Mn2LuPbTe8 (Amm2) by r²SCAN+rVV10 => difference in reflectivity between polarization directions at a wavelength of 633 nm 5 points, color coordinate difference a* − b* 10
Nb3BaO8 (Amm2) by r²SCAN => difference in reflectivity between polarization directions at a wavelength of 633 nm 3 points, average interband ε2 from 800 to 2500 nm 3.7, mean absorption cross section per unit volume of a small sphere in water at wavelengths from 700 to 1350 nm 19.8 μm² per μm³, mean absorption cross section per unit volume of a small sphere in water at wavelengths from 400 to 700 nm 1.4 μm² per μm³
SnLi2Na (Fm-3m) by r²SCAN => difference in reflectivity between polarization directions at a wavelength of 633 nm 0 points, average interband ε2 from 800 to 2500 nm 7.5, mean absorption cross section per unit volume of a small sphere in water at wavelengths from 700 to 1350 nm 26.6 μm² per μm³, mean absorption cross section per unit volume of a small sphere in water at wavelengths from 400 to 700 nm 10.7 μm² per μm³
Ga2AlO4 (Imma) by r²SCAN => difference in reflectivity between polarization directions at a wavelength of 633 nm 15 points, average interband ε2 from 800 to 2500 nm 1.2, mean absorption cross section per unit volume of a small sphere in water at wavelengths from 700 to 1350 nm 14.9 μm² per μm³, mean absorption cross section per unit volume of a small sphere in water at wavelengths from 400 to 700 nm 6.6 μm² per μm³
SrBiTiNbO6 (F-43m) by r²SCAN => difference in reflectivity between polarization directions at a wavelength of 633 nm 0 points, average interband ε2 from 800 to 2500 nm 13.9, mean absorption cross section per unit volume of a small sphere in water at wavelengths from 700 to 1350 nm 8.9 μm² per μm³, mean absorption cross section per unit volume of a small sphere in water at wavelengths from 400 to 700 nm 41.9 μm² per μm³
1T-tantalum carbosulfide by r²SCAN => difference in reflectivity between polarization directions at a wavelength of 633 nm 19 points
Zr3CaN4 (Pm-3m) by r²SCAN => difference in reflectivity between polarization directions at a wavelength of 633 nm 0 points, average interband ε2 from 800 to 2500 nm 2.1, mean absorption cross section per unit volume of a small sphere in water at wavelengths from 700 to 1350 nm 9.4 μm² per μm³, mean absorption cross section per unit volume of a small sphere in water at wavelengths from 400 to 700 nm 31.8 μm² per μm³
Na4Bi3 (I4/mmm) by r²SCAN => difference in reflectivity between polarization directions at a wavelength of 633 nm 57 points
NbTa3N6 (P6_3/mcm) by r²SCAN+rVV10 => difference in reflectivity between polarization directions at a wavelength of 633 nm 25 points
W5Nb4La4O27 (P4/mmm), wavelength: 633, thickness: 10 by r²SCAN => difference in reflectivity between polarization directions at a wavelength of 633 nm 7 points, mean absorption cross section per unit volume of a small sphere in water at wavelengths from 400 to 700 nm 17.4 μm² per μm³, mean absorption cross section per unit volume of a small sphere in water at wavelengths from 700 to 1350 nm 29.7 μm² per μm³, average interband ε2 from 800 to 2500 nm 12.0
Y3S3Cl (Pm-3m) by r²SCAN => difference in reflectivity between polarization directions at a wavelength of 633 nm 0 points, average interband ε2 from 800 to 2500 nm 1.6, mean absorption cross section per unit volume of a small sphere in water at wavelengths from 700 to 1350 nm 38.0 μm² per μm³, mean absorption cross section per unit volume of a small sphere in water at wavelengths from 400 to 700 nm 12.1 μm² per μm³
Hf3MgN4 (Pm-3m) by r²SCAN => difference in reflectivity between polarization directions at a wavelength of 633 nm 0 points, average interband ε2 from 800 to 2500 nm 0.4, mean absorption cross section per unit volume of a small sphere in water at wavelengths from 700 to 1350 nm 4.8 μm² per μm³, mean absorption cross section per unit volume of a small sphere in water at wavelengths from 400 to 700 nm 48.2 μm² per μm³